## ZB GaAs, pair made of an As-on-Ga antisite and Sn on the Ga site (As$_{\mathrm{Ga}}$–Sn$_{\mathrm{Ga}}$), charge 0, spin 1/2, about Cs symmetry, nucleus: Ga with 4 As at 2.45 to 2.46 Å, 8.1 Å from the atom with the most spin, mean of 2 alike
HSE06 results
remark: the isotropic part lacks core polarization
isotropic hyperfine parameter a(⁶⁹Ga): 42.8 MHz
dipolar hyperfine coupling T(⁶⁹Ga) (A∥ = A$_{iso}$ + 2T): 0.85 MHz

## wurtzite GaN in #186, pair made of Mn on the Ga site and an interstitial Li atom (Mn$_{\mathrm{Ga}}$–Li$_{\mathrm{i}}$), charge 0, spin 5/2, about Cs symmetry, nucleus: Ga with 4 N at 1.93 to 1.96 Å, 3.14 Å from the atom with the most spin, mean of 2 alike
r²SCAN on HSE06 geometries results
remark: the isotropic part lacks core polarization; in a test radical the isotropic part was over 25% off the all-electron value
isotropic hyperfine parameter a(⁶⁹Ga): 7.74 MHz
dipolar hyperfine coupling T(⁶⁹Ga) (A∥ = A$_{iso}$ + 2T): 0.56 MHz

## beta-Ga$_2$O$_3$, Mo on the Ga site (Mo$_{\mathrm{Ga}}$), charge 0, spin 3/2, on the Ga site with 6 O at a mean 2.00 Å, about Cs symmetry, nucleus: Ga with 4 O at 1.82 to 1.86 Å, 3.4 Å from the atom with the most spin, mean of 2 alike
HSE06 results
remark: the isotropic part lacks core polarization
isotropic hyperfine parameter a(⁶⁹Ga): 17.9 MHz
dipolar hyperfine coupling T(⁶⁹Ga) (A∥ = A$_{iso}$ + 2T): 0.91 MHz

## zinc-blende GaP, pair made of Te on the P site and a Ga vacancy (Te$_{\mathrm{P}}$–V$_{\mathrm{Ga}}$), charge +1, spin 3/2, about C3v symmetry, nucleus: Ga with 4 P at 2.35 to 2.36 Å, 2.35 Å from the atom with the most spin, mean of 6 alike
PBEsol on HSE06 geometries results
remark: the ground state is unsure; not a gapped ground state in this method; the isotropic part lacks core polarization
isotropic hyperfine parameter a(⁶⁹Ga): -13.8 MHz
dipolar hyperfine coupling T(⁶⁹Ga) (A∥ = A$_{iso}$ + 2T): 1.10 MHz